Calculated properties

crystal  space group  method  remark  heat of formation [eV/atom]  expt.
Zr<sub>2</sub>S<sub>3</sub>Se  P3m1  r2SCAN+rVV10  -  -1.8  -
VReSe<sub>4</sub>  P-6m2  revPBE  doubtful: it includes the strain energy of another functional's geometry  -0.3  -
ScGa<sub>2</sub>AlN<sub>4</sub>  Cm  LDA  doubtful: it includes the strain energy of another functional's geometry  -1.1  -
NaCl-type HgTe  -  PBE  -  0.0  HgTe (F-43m): formation enthalpy -33.9 kJ/mol (298 K)